DFT results

[r2SCAN] amorphous In-Zn-O with In:Zn = 1:3, Zn atom (bonded to 4 O; to 5 O without the defect; 2.27 Å from the defect) at interstitial H (charge -1; as a hydroxyl; nearest metals Zn at 2.3 Å, Zn at 2.4 Å, Zn at 2.5 Å, Zn at 2.5 Å and Zn at 2.5 Å) (remark: such values missed their lab check; a learned potential made the glass; it may ionize in a larger cell; metals trap two of the electrons, and in HSE06 such forms are almost never as stable as charge +1): ⁶⁷Zn NQCC (C_Q) = 21.2 MHz, electric-field-gradient (EFG) asymmetry η = 0.42
[HSE06 on r2SCAN geometries] amorphous Ga-Zn-O with Ga:Zn = 1:5, Zn atom (bonded to 3 O; to 4 O without the defect; 3.98 Å from the defect) at interstitial H (charge +1; as a hydroxyl; nearest metals Zn at 2.4 Å, Zn at 2.5 Å, Zn at 2.6 Å, Zn at 2.6 Å and Ga at 2.8 Å) (remark: such values missed their lab check; a learned potential made the glass): ⁶⁷Zn NQCC (C_Q) = 49.2 MHz
[HSE06 on r2SCAN geometries] amorphous phase of In-Ga-Zn-O with 1:3:6 cation stoichiometry, Zn atom (bonded to 4 O at 1.89 to 2.12 Å), pristine, quenched model 7 (remark: such values missed their lab check; a learned potential made the glass): ⁶⁷Zn NQCC (C_Q) = -23.1 MHz
[LAK on r2SCAN geometries] amorphous In-Zn-O with In:Zn = 1:1, Zn atom (bonded to 4 O; 3.70 Å from the defect) at an O vacancy (charge 0; the missing O was bonded to 2 In and 2 Zn; nearest metals Zn at 1.7 Å, In at 1.8 Å, In at 2.1 Å, Zn at 2.3 Å and Zn at 3.0 Å) (remark: such values missed their lab check; a learned potential made the glass): ⁶⁷Zn NQCC (C_Q) = 23.8 MHz
[r2SCAN] amorphous phase of In-Ga-Zn-O with 1:2:1 cation stoichiometry, Zn atom (bonded to 4 O; 3.16 Å from the defect) at an O vacancy holding two H (charge +2; as one H on metal and a hydroxyl; the missing O was bonded to 2 Ga and 1 Zn; nearest metals Ga at 1.7 Å, Zn at 2.1 Å, Ga at 2.9 Å, Ga at 3.1 Å and Zn at 3.3 Å) (remark: such values missed their lab check; a learned potential made the glass; includes a lasting rearrangement of the glass): ⁶⁷Zn NQCC (C_Q) = -28.4 MHz, electric-field-gradient (EFG) asymmetry η = 0.47
[r2SCAN] amorphous Ga-Zn-O with Ga:Zn = 1:2, Zn atom (neighbours O at 1.96, 1.99, 2.04 and 2.17 Å; nearest metal Zn at 3.00 Å; 2.27 Å from the defect) at interstitial H (charge +1; as a hydroxyl; nearest metals Zn at 2.3 Å, Zn at 2.5 Å, Ga at 2.6 Å, Zn at 2.8 Å and Zn at 2.9 Å) (remark: such values missed their lab check; a learned potential made the glass): ⁶⁷Zn NQCC (C_Q) = 23.3 MHz, electric-field-gradient (EFG) asymmetry η = 0.40
[HSE06 on r2SCAN geometries] amorphous In-Ga-Zn oxide (In:Ga:Zn = 5:1:6), Zn atom (bonded to 4 O; to 5 O without the defect; 3.08 Å from the defect) at an O vacancy holding two H (charge +2; as one H on metal and a hydroxyl; the missing O was bonded to 4 Zn; nearest metals Zn at 1.9 Å, Zn at 1.9 Å, Zn at 2.0 Å, Zn at 2.0 Å and Ga at 3.6 Å) (remark: such values missed their lab check; a learned potential made the glass): ⁶⁷Zn NQCC (C_Q) = 33.0 MHz
[LAK on r2SCAN geometries] amorphous phase of In-Ga-Zn-O with 1:4:1 cation stoichiometry, Zn atom (with a share of the trapped electrons; neighbours O at 1.95, 1.98 and 2.02 Å; nearest metal In at 2.63 Å; 2.2 Å from the defect) at an O vacancy holding one H (charge -1; as H on metal; the missing O was bonded to 1 In, 1 Ga and 1 Zn; nearest metals Ga at 1.7 Å, In at 2.0 Å, Zn at 2.2 Å, Ga at 3.2 Å and Ga at 3.7 Å) (remark: such values missed their lab check; a learned potential made the glass; metals trap two of the electrons, and in HSE06 such forms are almost never as stable as charge +1; the sign means little, as η is near 1): ⁶⁷Zn NQCC (C_Q) = 25.4 MHz, electric-field-gradient (EFG) asymmetry η = 0.91